| compound | space group | system | functional | result |
|---|---|---|---|---|
| orthorhombic PtLa2O4 | Cmce | at a temperature of 300 K | r²SCAN | frequency below which heat is carried (50%) 59 cm-1; frequency below which heat is carried (90%) 198 cm-1 |
| rhombohedral KIn3Cr2O14H6 | R-3m | - | r²SCAN | highest polar longitudinal frequency 3623 cm-1 |
| rhombohedral In4MnMgS8 | R3m | at a temperature of 600 K | r²SCAN | lattice thermal conductivity (a) 2.5 W/(m K); lattice thermal conductivity (b) 2.5 W/(m K); lattice thermal conductivity (c) 2.5 W/(m K) |
| Ba2SrMoO6 | C2/m | - | r²SCAN | formation energy -2.87 eV per atom |
| tetragonal Ga6ZnLa | P4/mmm | - | r²SCAN | superconducting gap 0.11 meV; London penetration depth 40 nm; coherence length 1300 nm; Sommerfeld coefficient with phonon enhancement 7.6 mJ/(K² mol of formula units); states of both spins at Fermi level 0.27 per eV per atom; plasma energy 6.1 eV |
| triclinic Au2BaGeSeS3 | P1 | - | r2SCAN and r2SCAN+rVV10 | largest Pockels coefficient 6.58 pm/V; largest n3r 101 pm/V; largest n3r over the permittivity along the field 7.86 pm/V |
| cubic Ir7Lu4Ge6 | Im-3m | - | r²SCAN | superconducting temperature at other mu star (0.10) 0.00 K; superconducting temperature at other mu star (0.16) 0.00 K |
| orthorhombic MgBa2SbAs | Cmc21 | - | HSE06 + SOC | undoped Seebeck coefficient (600 K) -285 μV/K; undoped Seebeck coefficient (900 K) -238 μV/K |
| DySI | Pmmn | at 300 K | r2SCAN+rVV10 | frequency below which heat is carried in 100 nm grains (50%) 62 cm-1; frequency below which heat is carried in 100 nm grains (90%) 238 cm-1 |
| wadsleyite (Mg2SiO4) | - | at a temperature of 600 K | r²SCAN | frequency below which heat is carried (50%) 120 cm-1; frequency below which heat is carried (90%) 285 cm-1 |
| BiHfTaO6 | P-31c | - | r²SCAN | highest polar longitudinal frequency 676 cm-1 |
| monoclinic Ga7ScN8 | Cm | - | r²SCAN | mean linear thermal expansion (200 K) 2.4 ppm/K; mean linear thermal expansion (300 K) 3.9 ppm/K; mean linear thermal expansion (400 K) 4.7 ppm/K; mean linear thermal expansion (500 K) 5.2 ppm/K; mean linear thermal expansion (700 K) 5.7 ppm/K; mean linear thermal expansion (1000 K) 6.0 ppm/K |
| monoclinic GeSe2O6 | P21/c | conduction-band electrons | HSE06 + SOC | highest power factor over relaxation time (300 K) 4.4 ×10¹⁰ W/(m K² s); highest power factor over relaxation time (600 K) 12 ×10¹⁰ W/(m K² s); highest power factor over relaxation time (900 K) 22 ×10¹⁰ W/(m K² s) |
| tetragonal VTaO4 | I41md | at a temperature of 600 K | r2SCAN+U | frequency below which heat is carried in 100 nm grains (50%) 77 cm-1; frequency below which heat is carried in 100 nm grains (90%) 289 cm-1 |
| Rh2O3 | R-3c | - | r²SCAN | isochoric specific heat at 298 K 0.350 J/(g K) |
| tetragonal AlAgSiS4 | I-4 | - | r²SCAN | highest phonon frequency 560 cm-1; highest longitudinal phonon frequency at gamma 560 cm-1; mean phonon frequency 262 cm-1; Debye temperature of the mean phonon frequency 504 K; widest phonon gap 26 cm-1; zero point energy 48.8 meV/atom |